Simulation summary

Calculations on NiZrTe2 (Cmce) with HSE06 yield a calculated Eg (with SOC) of 0.00 eV.

Calculations on triclinic C4H12Cu3Mo2N2O10 (P-1, triclinic) with r²SCAN+U+rVV10 yield an elastic constant C24 of 7.2 GPa, an elastic constant C25 of 6.2 GPa, an elastic constant C26 of -9.1 GPa, an elastic constant C34 of -7.5 GPa, an elastic constant C35 of 5.9 GPa and an elastic constant C36 of -5.4 GPa.

Calculations on triclinic C10H16O10Zn (P-1, triclinic) with r²SCAN+rVV10 yield an incompressibility of 24 GPa.

With r2SCAN, we obtain for orthorhombic CuZn2 (Cmcm, orthorhombic) an abs(CQ) for Zn of 1.46 MHz and a Zn NQR frequency ν_NQR (highest line) of 0.406 MHz.

With r²SCAN+U shifted to the HSE06 gap, we obtain for tetragonal LiMgCoF6 (P42nm, tetragonal) a n(0) of 1.52, a high-frequency relative permittivity of 2.30, a refractive index at 589 nm of 1.54, a long-wavelength Δn of 0.005, a birefringence at 589 nm of 0.005 and an Abbe value of 33.

With r²SCAN+rVV10, we obtain for monoclinic C12H13Br2OP (Cc, monoclinic) a V/N of 10.9 Å³ per atom.

With r²SCAN shifted to the HSE06 gap, we obtain for LiBa3Ru2O9 (Cmcm) a n(0) of 3.12, a high-frequency relative permittivity of 9.71, a refractive index at 589 nm of 3.36, a long-wavelength Δn of 1.129, a birefringence at 589 nm of 0.987 and a direct absorption onset at α = 1 μm⁻¹ of 0.76 eV.

With r²SCAN+U shifted to the HSE06 gap, we obtain for tetragonal BiNiO4 (I41md, tetragonal) a refractive index perpendicular to the c axis at 589 nm of 2.83 and an index of refraction along c at a wavelength of 589 nm of 4.31.

Calculations on tetragonal Gd2ZnSb4 (P-4m2, tetragonal) with r²SCAN+rVV10 yield a 5s orbital population per Sb atom (occupied states) of 1.6, an EF-referenced center of mass of the occupied Sb 5s partial DOS of -9.31 eV, a 5p orbital population per Sb atom (occupied states) of 3.6 and an EF-referenced center of mass of the occupied Sb 5p partial DOS of -2.69 eV.

Calculations on orthorhombic RbAgThSe3 (Cmcm, orthorhombic) with r²SCAN+rVV10 shifted to the HSE06 gap yield a n(0) of 2.43, a high-frequency relative permittivity of 5.91, a refractive index at 589 nm of 2.61, a long-wavelength Δn of 0.188, a birefringence at 589 nm of 0.250 and an Abbe value of 9.9.

Calculations on monoclinic BaCaTe2 (C2/m, monoclinic) with r²SCAN+rVV10 yield an incompressibility of 36 GPa.

Calculations on monoclinic Mo6Fe3NiN2 (P21, monoclinic) with r2SCAN yield a Ni-site Vzz of 0.21 ×10²¹ V/m², an EFG asymmetry parameter η at the Ni site of 0.91, an abs(CQ) for Ni of 0.833 MHz and a Ni NQR frequency ν_NQR (highest line) of 0.471 MHz.